DFT results

* TiWAl6 (space group C2/m), +1% uniaxial strain along [100]: r2SCAN density of states N(E) averaged over approximately E_F ± 0.2 eV 0.192 states/eV per atom, total energy per atom referenced to zero strain 1.206 meV/atom, axial stress under uniaxial loading (tensile positive) 2.563 GPa